Calculated properties

* amorphous Ni68Si27W5: r2SCAN (remark: a learned potential made the glass; some cells are partly ordered; this method failed its lab check) total thermal conductivity (100 K) 2.30 W/(m K), total thermal conductivity (150 K) 3.30 W/(m K), total thermal conductivity (200 K) 4.23 W/(m K), total thermal conductivity (250 K) 5.14 W/(m K), total thermal conductivity (400 K) 7.84 W/(m K), total thermal conductivity (500 K) 9.65 W/(m K)